Simulation summary

clean Si(001)-2×1, reaction Te (adatom) + Si (top layer) → Te (top layer) + Si (adatom) (an adatom's exchange into the top layer), 2.36 nm² cell
functional: HSE06-D3(BJ)//r²SCAN+rVV10
remark: not checked against measurements; a structure isn't fully relaxed
Ea: 1.80 eV
barrier for the reverse reaction: 0.99 eV

Si(111), with one H on each top Si atom, etch step (*Si)SiCl3 → *SiCl + SiCl2(g) (SiCl2 leaving; once the site has reacted with 2 HCl), 1.15 nm² cell
functional: RPBE//r²SCAN+rVV10
remark: r2SCAN+rVV10 missed its lab check on barriers
Ea: 1.43 eV
reverse barrier from the adsorbed products: 0.49 eV
overall energy barrier, desorption included (largest energy rise from any state to any later state): 1.43 eV